DFT results

* amorphous SiO2 surface with an OH density of 4.1 nm⁻², reaction O-H* + HfCl4 → O-HfCl3* + HCl at a full inhibitor layer of butyltrihydroxysilane (bound by Si(nBu)(OH)3 + H* → SiC4H11O2* + H2O; 2.8 per nm²), 1.45 nm² cell: ωB97M-V//r2SCAN+rVV10 (remark: not checked against measurements; one patch of a glass that a learned potential made; the slab has a lower form) transition-state energy (relative to the separated reactants) -0.44 eV, activation barrier (from the adsorbed state) 1.39 eV, shift of the transition-state energy by the inhibitor (inhibited less uninhibited surface, each at its best site) 0.27 eV, reaction energy (from the separated reactants to the adsorbed products) -0.66 eV, reaction energy (from the separated reactants to the separated products) -0.39 eV
* amorphous Al2O3 surface with an OH density of 7.2 nm⁻², reaction [C2H2N3]H* + MoCl5 → [C2H2N3]MoCl4* + HCl at a full inhibitor layer of 1,2,4-triazole (bound by triazole + OH* → C2H2N3* + H2O; 2.7 per nm²), 1.11 nm² cell: HSE06-D3(BJ)//r2SCAN+rVV10 (remark: not checked against measurements; one patch of a glass that a learned potential made; the slab has a lower form) transition-state energy (relative to the separated reactants) 1.23 eV, activation barrier (from the adsorbed state) 2.99 eV, reaction energy (from the separated reactants to the separated products) 0.85 eV
* β-Si3N4(0001) with 6.0 OH and 6.0 NH per nm², reaction O-H* + HfCl4 → O-HfCl3* + HCl at a full inhibitor layer of (dimethylamino)trimethylsilane (bound by SiMe3(NMe2) + H* → SiC3H9* + C2H7N; 2.0 per nm²), less one molecule per cell,, 1.50 nm² cell: ωB97M-V//r2SCAN+rVV10 (remark: not checked against measurements; from a constrained structure, not a true saddle; the slab has a lower form) transition-state energy (relative to the separated reactants) -0.37 eV, activation barrier (from the adsorbed state) 1.56 eV, shift of the transition-state energy by the inhibitor (inhibited less uninhibited surface, each at its best site) -0.35 eV
* W(110) (clean surface), reaction C4H9* + NH3 → C4H10 + NH2* at a full inhibitor layer of butanethiol (bound by BuSH → C4H9* + S* + ½ H2; 2.7 per nm²), 1.48 nm² cell: rev-vdW-DF2//r2SCAN+rVV10 (remark: r2SCAN+rVV10 missed its lab check on layers' densities and losses) transition-state energy (relative to the separated reactants) 0.65 eV, reaction energy (from the separated reactants to the adsorbed products) -1.17 eV, reaction energy (from the separated reactants to the separated products) -0.72 eV, desorption energy of the gaseous product 0.45 eV
* amorphous HfO2 surface with an OH density of 6.7 nm⁻², reaction O-H* + HfCp2Me2 → O-Hf(C5H5)Me2* + CpH (HfCp2Me2 = bis(cyclopentadienyl)dimethylhafnium) at a full inhibitor layer of (dimethylamino)trimethylsilane (bound by SiMe3(NMe2) + H* → SiC3H9* + C2H7N; 2.5 per nm²), less one molecule per cell,, 1.19 nm² cell: rev-vdW-DF2//r2SCAN+rVV10 (remark: not checked against measurements; from a constrained structure, not a true saddle; one patch of a glass that a learned potential made) transition-state energy (relative to the separated reactants) 1.47 eV, activation barrier (from the adsorbed state) 2.34 eV, shift of the transition-state energy by the inhibitor (inhibited less uninhibited surface, each at its best site) 1.24 eV
* Ru(0001) (clean surface), reaction Ru(EtCp)2 → C14H17Ru* + H* (by C-H scission; Ru(EtCp)2 = bis(ethylcyclopentadienyl)ruthenium) at a full inhibitor layer of hexamethyldisilazane (bound by SiMe3(NHSiMe3) → Si2C6H18N* + ½ H2; 1.9 per nm²), less one molecule per cell,, 1.57 nm² cell: rev-vdW-DF2//r2SCAN+rVV10 (remark: not checked against measurements; a higher saddle may lie on the way; other bonds change too) transition-state energy (relative to the separated reactants) -0.84 eV, shift of the transition-state energy by the inhibitor (inhibited less uninhibited surface, each at its best site) 0.99 eV